Simulation summary

Calculations on the reaction SiH3CH3(g) → SiH3* + CH3* (dissociative adsorption) at neighbouring atoms of two dimers in one row (bare Si and bare Si) on otherwise hydrogen-terminated Si(001) 2x1 surface (surface cell area 2.36 nm²) with r2SCAN+rVV10 yield a zero-point correction to Ea from the adsorbed state of -0.03 eV, a zero-point energy correction to the transition-state energy relative to the separated reactants of -0.02 eV, a ZPE correction to the adsorption energy of the unreacted adsorbed state of 0.01 eV and a zero-point vibrational energy (ZPVE) correction to the reaction energy of the product relative to the separated reactants of 0.03 eV.